DFT results

lithium vanadium oxide (LiV2O4) [P2/m] by r²SCAN => calculated band gap 0.00 eV
tungsten molybdenum telluride (WMoTe4) [P-3m1] by HSE => calculated band gap 1.18 eV
BF4Rb [I41/amd] by an optimally tuned hybrid with spin-orbit coupling => calculated band gap 14.23 eV
K3RuO5 [P63mc] by r²SCAN => calculated band gap 0.52 eV
H2MgO4V [P21/c] by HSE => calculated band gap 2.35 eV
BiAu3I6 [P-1] by r2SCAN+rVV10 => calculated band gap 1.34 eV
cesium lead bismuth oxide (CsPb2BiO6) [C2/m] by r²SCAN => calculated band gap 1.59 eV
erbium nickel boride (ErNi2B2) [C2/c], no spin by GGA-PBE (remark: 4f levels left out) => calculated band gap 0.00 eV